Computed values

Sc(Me-amd) adsorbed on Al/Sc-terminated Al3Sc(111), Me-amd: N,N'-dimethylacetamidinate | rev-vdW-DF2 (remark: this method missed its lab check) | formation energy relative to Sc(s), CH<sub>4</sub>(g), NH<sub>3</sub>(g) and H<sub>2</sub>(g) 2.16 eV
reaction MoCp(CO)2(NO)(g) + 3/2 O2(g) → Mo(s) + HCN(g) + 6 CO(g) + 2 H2(g) | RPBE//rev-vdW-DF2 (remark: this method missed its lab check, putting depositions too far uphill) | electronic energy of reaction -0.06 eV | Δ<sub>r</sub>G at 200 °C, p<sub>i</sub> = 1 bar for every gas -5.38 eV | Δ<sub>r</sub>G at 300 °C, p<sub>i</sub> = 1 bar for every gas -6.34 eV | Δ<sub>r</sub>G at 400 °C, p<sub>i</sub> = 1 bar for every gas -7.29 eV
zinc replacing one silicon atom 4.5 Å beneath the tetragonal MoSi<sub>2</sub>(110) surface terminated by molybdenum and silicon | rev-vdW-DF2 (remark: this method missed its lab check on pure metals) | substitutional formation energy E<sub>form</sub> (Zn supplied by solid zinc, Si removed to solid silicon) 1.19 eV
isolated Ti atom on defective free-standing ML 1T-PtSe<sub>2</sub> (one V_Se, upper Se sublayer) | RPBE on r2SCAN+rVV10 geometries (remark: not checked against measurements) | out-of-plane diffusion barrier across the sheet from the top side, from the landing site 2.66 eV | bottom-to-top penetration barrier (E<sub>b</sub>) from the as-landed adsorbed state 0.26 eV
surface reaction cyclo[CH<sub>2</sub>CH<sub>2</sub>CH<sub>2</sub>CHCHCH](ads) → chd(ads) + H(ads) on Cu(111), chd: 1,3-cyclohexadiene | harmonic transition-state theory on RPBE//rev-vdW-DF2 | log10 k<sub>f</sub>(200 °C) in s⁻¹ 4.8 | log10 k<sub>f</sub>(300 °C) in s⁻¹ 6.3 | log10 k<sub>f</sub>(400 °C) in s⁻¹ 7.4 | common logarithm of the rate constant of the back reaction in s⁻¹ per site, at 300 °C and unit coverages 6.6
aqueous [VO2Cl2]⁻, tetrahedral, singlet | ωB97M-V/SMD//B3LYP-D4 with no outer waters | WBI of the V-Cl bond 0.71 | smallest V–O(oxo) WBI 1.82 | WBI_max(V=O) 1.83
Pt(MeCp)Me3 adsorbed on bare β-Ga2O3(010), adsorbed without dissociation, 0.73/nm² | r2SCAN+rVV10 (remark: partly dissociated, with a bond stretched by over 18%; the surface is metastable, as it has a lower form) | adsorbate charge state from Bader charge analysis (net charge, electron gain negative) 0.27 e | vacuum energy level shift on adsorption -1.05 eV
amorphous Ga-Zn-O with Ga:Zn = 2:1, O atom (bonded to 3 Ga and 1 Zn; to 2 Ga and 1 Zn without the defect; 2.83 Å from the defect) at interstitial H (charge -1; as H on metal; nearest metals Ga at 1.6 Å, Zn at 1.8 Å, Ga at 2.9 Å, Ga at 3.2 Å and Zn at 3.2 Å) | r2SCAN (remark: not checked against measurements; a learned potential made the glass; usually not the lowest form at this charge; includes a lasting rearrangement of the glass; without the cell's charged background, about 0.2 eV higher per unit of positive charge; with the core hole its sign may differ) | initial-state oxygen 1s core-electron binding energy minus its mean value in the film without defects -0.69 eV | initial-state chemical shift of the O 1s XPS binding energy from the same atom's defect-free value -0.17 eV
gaseous HfCp2H2⁺, doublet, rearranged, cation of: bis(cyclopentadienyl)dihydridohafnium | ωB97X-D3(BJ) | ZPE 5.055 eV
neutral B atom interacting with a neutral O atom in vacuum, lowest state found, V(r)/(Z_1Z_2e²/4πε_0r) | scalar-relativistic r2SCAN (remark: not checked against measurements) | interatomic screening function at 0.25 Å separation 0.273 | interatomic screening function at 0.3 Å separation 0.220 | interatomic screening function at 0.35 Å separation 0.182 | interatomic screening function at 0.4 Å separation 0.154 | interatomic screening function at 0.45 Å separation 0.131 | interatomic screening function at 0.5 Å separation 0.110
TaO(OH)<sub>2</sub>–OTaO(OH)<sub>2</sub> + H<sub>3</sub>O⁺(aq) (Ta–O acid hydrolysis, Ta<sub>2</sub>O<sub>5</sub> cluster model), extra explicit H2O: 2, etchant: 1 mol/L, reaction type: hydrolysis | B3LYP-D4/C-PCM (remark: this method missed its lab check; the metal has fewer neighbors than in many solids, so may react far more easily than its film; the metal may hold too few waters; ωB97M-V's barriers on metals are below measured ones; forms with a further bridge, which can be much lower, were left out) | free energy difference at 25 °C between the two points that fix the ωB97M-V barrier (upper minus lower) 63.5 kJ mol⁻¹
a-InGaZnO (In:Ga:Zn = 3:1:2), O atom (bonded to 3 In and 1 Zn; 2.91 Å from the defect) at an O vacancy (charge +2; the missing O was bonded to 2 In and 1 Zn; nearest metals Zn at 2.0 Å, In at 2.3 Å, In at 2.6 Å, Ga at 3.2 Å and Zn at 3.3 Å) | HSE06 on r2SCAN geometries (remark: such values missed their lab check; a learned potential made the glass) | ¹⁷O QCC (C_Q) -2.04 MHz
NH<sub>2</sub>/NH-terminated amorphous Si<sub>3</sub>N<sub>4</sub> (4.3 NH<sub>2</sub>/nm², 4.3 NH/nm²), reaction N-H* + Hf(NMe2)4 → N-Hf(NMe2)3* + HNMe2 (Hf(NMe2)4 = tetrakis(dimethylamido)hafnium), surface cell area 1.16 nm² | rev-vdW-DF2//r2SCAN+rVV10 (remark: not checked against measurements; includes a surface proton's move; its edge-sharing tetrahedra may be unusually reactive; one patch of a glass that a learned potential made; the slab has a lower form) | reaction energy from the separated reactants to the adsorbed products -0.72 eV | overall reaction energy, separated reactants to separated products -0.21 eV | energy of the separated products relative to the separated reactants, with surface annealing -0.92 eV | energy of desorption of the volatile product 0.51 eV
a-SiO<sub>2</sub> (4.1 OH/nm²), reaction Ru(tmm)(CO)3 → Ru(tmm)(CO)2* + CO (Ru(tmm)(CO)3 = tricarbonyl(trimethylenemethane)ruthenium) at a full inhibitor layer of acetic acid (bound by AcOH + OH* → C2H3O2* + H2O; 3.4 per nm²), surface cell area 1.45 nm² | HSE06-D3(BJ)//r2SCAN+rVV10 (remark: not checked against measurements; one patch of a glass that a learned potential made; the slab has a lower form) | reaction energy from the separated reactants to the adsorbed products 0.90 eV | overall reaction energy, separated reactants to separated products 1.18 eV
gallium-doped SiGe (F-43m) with a dopant concentration of 8.7×10²⁰ atoms/cm³ (3.7% of the silicon replaced), ordered alloy, periodically repeated neutral dopants, lattice constants fixed at the undoped r2SCAN values, no SOC | TASK on r2SCAN geometries (remark: the same calculation in HSE06 missed its lab check) | theoretical hole-induced band gap change in the pristine host (jellium model, equal carrier density) 0.021 eV | hole optical effective mass (undoped host, same hole concentration, jellium background) 0.302 m₀ | ħω_p (unscreened, undoped host with jellium background, equal hole density) 1.99 eV
the reaction H2O* → OH* + H* on Pt(111) | r2SCAN+rVV10//rev-vdW-DF2 (remark: the same calculation in rev-vdW-DF2 missed its lab check) | activation energy from the adsorbed reactant 0.90 eV | transition-state energy relative to the gas-phase reactant 0.35 eV